Compound, Space group, Method, Computed energy gap [eV]
MgAlInS4, P222, TM, 2.2